Calculations on Al2BiP (space group I-42d) with HSE06 with spin-orbit coupling yield an E<sub>g</sub> (HSE06+SOC) of 1.16 eV, a HSE06 valence-band split-off energy of 1.273 eV, a spin splitting at the top of the valence band with the HSE06 hybrid functional of 5 meV, a HSE06 k-linear spin-splitting coefficient at the VBM of 0.23 eV Å, a HSE06 Rashba fraction of the VBM spin texture of 0.00 % and a proportion of spin along one axis at the top of the valence band (HSE06 functional) of 50 %.

Calculations on ordered CdSe<sub>0.2</sub>S<sub>0.8</sub> (space group R3m, rhombohedral) with HSE06 with spin-orbit coupling yield an E<sub>g</sub> (HSE06+SOC) of 1.59 eV, a spin splitting at the top of the valence band with the HSE06 hybrid functional of 0.000 meV, a HSE06 k-linear spin-splitting coefficient at the VBM of 0.00 eV Å, a HSE06 Rashba fraction of the VBM spin texture of 0.00 %, a HSE06 spin-splitting energy ΔE at the CBM of 0.000 meV and a HSE06 k-linear spin-splitting coefficient at the CBM of 0.01 eV Å.

With HSE06 with spin-orbit coupling, we obtain for Ti<sub>2</sub>ZrO<sub>6</sub> (space group P1, triclinic) an E<sub>g</sub> (HSE06+SOC) of 4.38 eV, a spin splitting at the top of the valence band with the HSE06 hybrid functional of 0.000 meV, a HSE06 k-linear spin-splitting coefficient at the VBM of 0.01 eV Å, a HSE06 Rashba fraction of the VBM spin texture of 0.00 %, a HSE06 spin-splitting energy ΔE at the CBM of 3 meV and a valley splitting at the valence band maximum (HSE06) of 0.000 meV.

With HSE06 with spin-orbit coupling, we obtain for Sn3GeTe4 (space group R3m) an E<sub>g</sub> (HSE06+SOC) of 0.18 eV, a spin splitting at the top of the valence band with the HSE06 hybrid functional of 16 meV, a HSE06 k-linear spin-splitting coefficient at the VBM of 0.42 eV Å, a HSE06 Rashba fraction of the VBM spin texture of 0.00 %, a HSE06 spin-splitting energy ΔE at the CBM of 34 meV and a HSE06 k-linear spin-splitting coefficient at the CBM of 0.94 eV Å.

Calculations on Ta<sub>12</sub>Bi<sub>3</sub>YO<sub>36</sub> (space group Cm, monoclinic) with HSE06 with spin-orbit coupling yield an E<sub>g</sub> (HSE06+SOC) of 4.20 eV, a spin splitting at the top of the valence band with the HSE06 hybrid functional of 1 meV, a HSE06 spin-splitting energy ΔE at the CBM of 7 meV, a HSE06 k-linear spin-splitting coefficient at the CBM of 0.15 eV Å, a HSE06 Rashba fraction of the CBM spin texture of 47 % and a single-axis share of the spin texture at the conduction band minimum in HSE06 of 100 %.

With HSE06 with spin-orbit coupling, we obtain for In3AlAs4 (space group P-43m) an E<sub>g</sub> (HSE06+SOC) of 0.92 eV, a HSE06 valence-band split-off energy of 0.373 eV, a spin splitting at the top of the valence band with the HSE06 hybrid functional of 0.000 meV, a HSE06 spin-splitting energy ΔE at the CBM of 0.000 meV, a HSE06 k-linear spin-splitting coefficient at the CBM of 0.00 eV Å and a HSE06 Rashba fraction of the CBM spin texture of 0.00 %.

With HSE06 with spin-orbit coupling, we obtain for Cd4Te3Se (space group Pmm2) an E<sub>g</sub> (HSE06+SOC) of 1.15 eV, a spin splitting at the top of the valence band with the HSE06 hybrid functional of 0.000 meV, a HSE06 k-linear spin-splitting coefficient at the VBM of 0.05 eV Å, a HSE06 Rashba fraction of the VBM spin texture of 1 %, a proportion of spin along one axis at the top of the valence band (HSE06 functional) of 58 % and an overall proportion of VBM spin polarization along one axis from HSE06 of 58 %.